Computed values

Crystal; Space group; System; Method; Remark; Result
La₃O₆Sc; Amm2, No. 38; neutral scandium antisite on the lanthanum site (ScLa) (site 2 of 2), 30-atom simulation cell, with respect to the elemental phases; optB86b-vdW; doubtful: it includes the strain energy of another functional's geometry; energy of formation 0.86 eV
strontium orthogermanate (Sr₂GeO₄); P2₁/c, No. 14; palladium at the germanium position (PdGe), sublattice concentration 1/4; AM05; doubtful: it includes the strain energy of another functional's geometry; substitutional energy 6.50 eV
PtGaSi; P4/nmm; (101) surface, 10.1 Å film; HISS; -; E_vac − EF 4.95 eV
BaPd₂Sb₂Zr; P3̄m1, No. 164; (112̄0) surface plane, 9.1 Å thick layer; r2SCAN; -; surface energy σ 0.85 J/m2
ZrTi2Pd5; Imm2; -; HSE06; doubtful: it includes the strain energy of another functional's geometry; enthalpy of mixing ΔH_mix from the P4/mmm end members Ti₃Pd₅ and Zr₃Pd₅ 12.78 meV per atom
Mn₂SiY; R3m, No. 160; -; MACE-MPA-0 (machine-learned potential); -; "arithmetic mean of the Voigt and Reuss shear moduli 58.13 GPa; VRH-averaged elastic modulus E 146.9 GPa; C11 209.2 GPa; C12 85.10 GPa; C13 53.09 GPa; C33 152.6 GPa"
AlH₆Pr; R3̄m, No. 166; (112̄0) surface plane, 12.6 Å thick layer; PBEsol; -; E_vac − EF 4.17 eV
Ba₄FN₂; R3̄m, No. 166; carbon at the nitrogen position (CN), sublattice concentration 1/8; PBEsol; -; substitutional energy 3.26 eV
Ni₃RuY₄; P4/mmm, No. 123; neutral ruthenium antisite on the nickel site (RuNi) (site 1 of 2), 32-atom host supercell; HSE06; -; near-Fermi-level density of states (DOS, window half-width ≈ 0.4 eV) 0.452 states/eV per atom
Ta5WAs6; Amm2; -; HSE06; doubtful: it includes the strain energy of another functional's geometry; ΔEf -0.50 eV per atom
YAG (YAG); -; zirconium at the yttrium position (ZrY), sublattice concentration 1/12; r2SCAN; -; substitutional energy 2.23 eV
BiGaPt₂Zr₂; I4̄2d, No. 122; (110) surface plane, 8.9 Å thick layer; HSE06; -; EA 3.82 eV